Simulation summary

Formula & Space group & Case & Theory & Remark & Result \\
\hline
MnCo$_{2}$Fe$_{3}$ & No. 123 & cell parameters taken from Fe$_{3}$Co$_{2}$Pt & PBE & - & mean distance to the nearest neighbour 2.509 Å; mean distance from the Mn site to its 12 nearest neighbours 2.678 Å \\
CdZnS2 & P3m1 & +1% biaxial strain in the (10-10) plane & MACE-MPA-0 (machine-learned potential) & - & energy relative to the unstrained cell 1.407 meV/atom; mean in-plane stress, positive in tension 0.966 GPa \\
Sr$_{2}$BaP$_{2}$O$_{8}$ & No. 166 & (0001) biaxial strain, ε = +4.5% & PBE & - & electron effective mass 0.42 electron masses \\
Ba2Zr2Pt3O8 & I4/mmm & on the lattice of Ba2Zr2Ni3O8 & PBEsol & - & density of states within about 0.4 eV of the Fermi level 0.417 states/eV per atom \\
Sc3InAlN5 & C2/m & - & PBE & doubtful & hole mass (harmonic mean over directions) 0.474 m_e \\
Pb2SrF6 & I4/mmm & - & SevenNet-0 (machine-learned potential) & - & volume 18.8 Å³ per atom \\
MoGeSi & No. 65 & [001] axis strained uniaxially by +2.4% & PET-MAD-S 1.6 (machine-learned potential) & - & volume 14.4 Å³ per atom \\
Zn$_{3}$GeO$_{4}$ & No. 160 & (0001) biaxial strain, ε = +1% & LDA & doubtful: the gap is so narrow that the bands may be crossed or inverted & calculated smallest direct gap 0.755 eV \\